According to r²SCAN, trigonal intermetallic NiCoAl4 (P3m1) has a magnetic moment per atom of 0.1 μB per atom.

According to r²SCAN, orthorhombic intermetallic Fe3PtPdNi7 (Fmmm) (Fmmm chemical order, 100% hetero-pairs) has a formation energy per atom of -0.2 eV/atom.

According to r²SCAN, Ba4SiGe3 (Cm) has a compression modulus of 33 GPa.

In experiments on MgO (magnesia, Fm-3m), the band gap is 7.8 eV. According to HSE06, trigonal magnesium oxide (MgO) (P3m1) has a calculated electronic band gap of 5.3 eV.

At the mBEEF level, tetragonal Zn2GeVAs4 (I-42m) (remark: not the ground state) shows a magnetic moment per atom of 0.1 μB per atom.

According to PBEsol, trigonal intermetallic Co2Ni7 (P-31m) has a lattice constant a of 4.238 Å, a c-axis lattice parameter of 6.000 Å, a theoretical density of 9.407 g/cm³ and an average nearest-neighbor distance ⟨d_NN⟩ of 2.439 Å.

At the MS2 level, trigonal RuBaSbO6 (P312) shows a calculated electronic band gap of 0.5 eV.

At the HSE06 level, tetragonal intermetallic Ir5Ni3 (I-4m2) (-1.6% biaxial strain parallel to (001)) shows an average volume per atom of 13 Å³ per atom.